Simulation summary

FeBi2 [#140]
functional: DFT-r2SCAN
frozen-geometry energy gain of ferromagnetic over antiparallel order: -37.3 meV per magnetic atom
shift in FM stabilisation energy relative to antiparallel order for each 1% of volume expansion: -2.85 meV per magnetic atom
ratio of magnetic moment magnitudes, parallel to antiparallel spin order: 0.99
excess volume ΔV/V of the FM configuration over the antiparallel configuration: -0.96 %

Ag3AsS4 [#31]
functional: AMSET (on r2SCAN's bands)
μn in the cell: 171.0 cm2/V·s
μp in the cell: 7.3 cm2/V·s